Computed values

- WOBr2/W(110): RPBE//rev-vdW-DF2 (remark: the same calculation in rev-vdW-DF2 missed its lab check; some starts fell apart, so it may be short-lived) adsorption energy (negative if bound) -3.56 eV, formation energy (against W(s), HBr(g), H2O(g) and H2(g)) -2.60 eV
- HF over fluorinated c-Y2O3(111) (bixbyite, 9.3 F per nm²), coverage 0.52 per nm², intact: ωB97M-V//r²SCAN+rVV10 (remark: not checked against measurements; one of several forms of this termination; at best metastable, as a reacted form is lower in r2SCAN+rVV10) adsorption energy (negative if bound) -0.82 eV
- MoOCl4 on the (110) surface of molybdenum precovered with 6.2 oxygen atoms per nm², 1.12 nm² cell: rev-vdW-DF2 (remark: this method missed its lab check on clean surfaces; an adsorbed state may be short-lived; it may split as it lands) adsorption energy (negative if bound) -5.00 eV, change in adsorption energy from the clean surface (positive if weaker) 1.07 eV
- Si-terminated PtSi(011) slab (axes b < a < c) carrying adsorbed H2O: r²SCAN+rVV10//rev-vdW-DF2 (remark: the same calculation in rev-vdW-DF2 missed its lab check) adsorption energy (negative if bound) -0.71 eV
- Si(OEt)4 adsorbed on bare amorphous InGaZnO4, coverage 0.86 per nm², intact: ωB97M-V//r²SCAN+rVV10 (remark: not checked against measurements; one small patch, and a learned potential made the glass; at best metastable, as a reacted form is lower in r2SCAN+rVV10) adsorption energy (negative if bound) -2.56 eV
- tBuNH2 adsorbed on hydroxylated anatase TiO2(001), with 4.7 terminal OH per nm², coverage 0.78 per nm², intact: RPBE-D3//r²SCAN+rVV10 (remark: not checked against measurements; the real surface's reconstruction is left out; at best metastable, as a reacted form is lower in r2SCAN+rVV10) adsorption energy (negative if bound) -1.09 eV
- adsorbed SiH4 on the silicon-terminated (111) surface of CoSi2 already bearing 3.6 CO per square nanometer, 1.12 nm² cell: optB88-vdW//rev-vdW-DF2 (remark: the same calculation in rev-vdW-DF2 missed its lab check on clean surfaces) adsorption energy (negative if bound) -0.35 eV, change in adsorption energy from the clean surface (positive if weaker) -0.09 eV
- BuNH2 adsorbed on amorphous Al2O3 with 7.2 OH per nm², coverage 0.90 per nm², intact: ωB97M-V//r²SCAN+rVV10 (remark: not checked against measurements; one small patch, and a learned potential made the glass; the surface is metastable, as it has a lower form) adsorption energy (negative if bound) -1.74 eV
- SiClF3 adsorbed on the Si-terminated (10-11) surface of hexagonal MoSi2: RPBE//rev-vdW-DF2 (remark: the same calculation in rev-vdW-DF2 missed its lab check) adsorption energy (negative if bound) 0.12 eV, formation energy (against HF(g), SiH4(g), HCl(g) and H2(g)) -4.04 eV
- GeCl4 adsorbed on α-quartz SiO2(0001) with 9.7 geminal silanols per nm², coverage 0.70 per nm², intact: ωB97M-V//r²SCAN+rVV10 (remark: the same calculation in r2SCAN+rVV10 missed its lab check) adsorption energy (negative if bound) -0.44 eV
- Mo(CO)6 adsorbed on Cl-terminated Si(100)-(2×1) with one Cl per dimer atom, coverage 0.85 per nm², intact: CCSD(T)-corrected RPA+rSE//r²SCAN+rVV10 (remark: not checked against measurements) adsorption energy (negative if bound) -0.33 eV
- atomic Cl adsorbed on Al-terminated θ-CuAl2(001) precovered with 4.1 CH3 per nm², 1.46 nm² cell: rev-vdW-DF2 (remark: this method missed its lab check on clean surfaces; the surface itself rearranges) adsorption energy (negative if bound) -3.92 eV, change in adsorption energy from the clean surface (positive if weaker) -0.02 eV